Simulation summary

Hg2SeTe (Pmn21) was studied in PET-OMat-S (machine-learned potential), where its volume equals 33.8 Å³ per atom. Within HSE06 hybrid DFT, the (100) surface plane of Al₂BaS₄ (I422) (7.7 Å film) is found to have a mean distance to the nearest neighbour of 2.391 Å, a distance between the film's outermost nuclei of 6.394 Å and a shortest distance between two atoms of 2.246 Å. Within DFT (PBEsol), NbTaN (P-3m1) is found to have a lowest optical phonon at the zone centre (negative if imaginary) of 71.09 cm⁻¹. The (10-10) surface plane of CrAuTe₂ (R-3m) (6.8 Å film) was studied in DFT (PBEsol), where its surface energy equals 0.47 J/m². Al substituting for Hg (site 2 of 2) in CdHg3Te4 (P-4m2) (1 in 12) was studied in HSE06 hybrid DFT, where its substitution energy equals 0.11 eV. A sheet of ScSb3Se4Te2 was studied in r2SCAN meta-GGA, where its lattice constant a equals 4.066 Å, its lattice constant b equals 7.160 Å and its height between the outermost atoms equals 6.870 Å. Lead on the vanadium site (Pb_V) in B2 RuV (1 in 16) was studied in DFT (PBEsol), where its substitution energy equals 1.91 eV. Within HSE06 hybrid DFT, the (010) surface plane of ordered Mg₀.₅Cd₀.₂₅Hg₀.₂₅Se (Cm) (10.7 Å film) is found to have an ionization potential of 6.41 eV. Germanium on the indium site (Ge_In) in ordered In₀.₂Al₀.₈P (I-4m2) (1 in 5) was studied in HSE06 hybrid DFT, where its computed widest gap near the Fermi level equals 2.188 eV and its computed gap between filled and empty levels equals 0.000 eV. Within vdW-DF2, Pt₂Pd₄Ge₃ (Amm2) is found to have a volume of 17.5 Å³ per atom. Within DFT (PBEsol), a neutral vacancy on the gold sublattice (V_Au) in Ga₂Au₂HfLa (Amm2) (24-atom cell) (remark: doubtful: the average over energy may be far from the value at the Fermi level itself, and can even change the other way) is found to have a density of states within about 0.4 eV of the Fermi level of 0.655 states/eV per atom. Within HISS, the (101) surface plane of AgPd₄Ca₅ (P4/mmm) (6.9 Å film) (remark: doubtful: it includes the strain energy of another functional's geometry) is found to have a surface energy of 1.03 J/m². Within rMGGAC, a two-dimensional structure of brucite-type H₂CoO₂ (1 layer) (remark: doubtful: the run may have ended in a false, metastable or unconverged electronic or spin state) is found to have a density of states within about 0.2 eV of the Fermi level of 0.947 states/eV per atom. The (001) surface plane of Li₂O (P4₂/mnm) (18.4 Å film) was studied in PET-OMAD-S (machine-learned potential), where its surface energy equals 1.24 J/m². ordered CuIn₀.₅Ga₀.₅O₂ (P-3m1) was studied in DFT (PBEsol), where its computed widest gap near the Fermi level equals 0.459 eV and its computed gap between filled and empty levels equals 0.459 eV. The (11-20) surface plane of ordered Ba₀.₇₅Ca₀.₂₅ (P-6m2) (4.2 Å film) was studied in r2SCAN meta-GGA (remark: doubtful: a label or description may not fit the structure that was computed), where its density of states within about 0.2 eV of the Fermi level equals 2.094 states/eV per atom. BiAgLa₂ (P4/mmm) was studied in DFT-LDA, where its density of states within about 0.4 eV of the Fermi level equals 0.837 states/eV per atom. Within r2SCAN+D3(BJ)-ATM, the (100) surface of Mg2Cd2ZnS5 (Imm2) (4.0 Å film) is found to have an electron affinity of 3.35 eV. Within DFT (PBEsol), a neutral chromium antisite on the titanium site (Cr_Ti) in CrTiHf₂N₄ (I-4m2) (32-atom cell) is found to have a density of states within about 0.4 eV of the Fermi level of 0.449 states/eV per atom, a spin polarisation near the Fermi level of 9.16 %, a net spin moment of the cell of 11.22 μB and a largest spin moment on one atom of 2.298 μB. Within HSE06 hybrid DFT, the (10-10) surface plane of AuPdSb₂ (P-3m1) (7.4 Å film) (remark: doubtful) is found to have a work function of 4.84 eV. Zn2InAl2 (I4/mmm) was studied in DFT (PBEsol), where its lowest optical phonon at the zone centre (negative if imaginary) equals 71.92 cm⁻¹. A neutral vacancy on the silicon sublattice (V_Si) (next to 9 Si, 4 Ti and 1 W) in WTi₃Si₈ (C222) (24-atom cell) was studied in GAM, where its density of states within about 0.4 eV of the Fermi level equals 0.385 states/eV per atom. Selenium on the oxygen site (Se_O) (next to 3 Nb) in R-Nb₂O₅ (C2/m) (1 in 30) was studied in DFT (PBEsol), where its substitution energy equals 4.89 eV. The (11-20) surface plane of PtCoGe₄ (R-3m) (6.1 Å film) was studied in r2SCAN meta-GGA, where its surface energy equals 1.05 J/m². Within HSE06 hybrid DFT, the (010) surface plane of Ti₆C₅O (C2/m) (4.5 Å film) (remark: doubtful: it includes the strain energy of another functional's geometry) is found to have a surface energy of 4.49 J/m². A neutral selenium antisite on the chromium site (Se_Cr) (next to 3 S and 3 Se) in ordered CrS₁.₅Se₀.₅ (P3m1) (24-atom cell) was studied in SCAN+rVV10 (remark: doubtful: the cells may be in different spin or electronic states, so their differences needn't come from the stated change), where its net spin moment of the cell equals 12 μB. Y substituting for Mg (12-fold site) in MgB7 (Imma) (1 in 4) was studied in PET-OMAD-S+D3(BJ) (machine-learned potential), where its substitution energy equals -0.30 eV. A neutral vacancy on the nickel sublattice (V_Ni) (site 3 of 3) in Al₆Cu₂Ni₃Co (Amm2) (24-atom cell, from the pure elements) was studied in TM (remark: doubtful: it includes the strain energy of another functional's geometry), where its formation energy equals 1.41 eV. Within r2SCAN meta-GGA, the (100) surface of La3Zn2Ga (Cmmm) (10.5 Å film) is found to have a mean distance to the nearest neighbour of 3.162 Å, a distance between the film's outermost nuclei of 8.132 Å and a shortest distance between two atoms of 3.102 Å. Bi₄Ag₄PbCa₃ (Cm) was studied in r2SCAN meta-GGA (remark: doubtful: it includes the strain energy of another functional's geometry), where its energy of mixing from CaAgBi and PbAgBi in the P63mc structure equals 11.17 meV/atom. ordered Sr₀.₅Ca₀.₅Pt₄B (P6/mmm) was studied in DFT (PBEsol), where its density of states within about 0.4 eV of the Fermi level equals 0.503 states/eV per atom. Within DFT-LDA, Cl substituting for C (next to 3 Mo and 3 Zr) in Zr2Mo2C3 (P-1) (1 in 15) is found to have a density of states within about 0.4 eV of the Fermi level of 0.445 states/eV per atom.